Calculated properties

FeOs2RuAl8 (Pm) by HISS (remark: doubtful: it includes the strain energy of another functional's geometry) → energy of mixing from OsRuAl4 and FeOsAl4 in the Pmc21 structure -18.14 meV/atom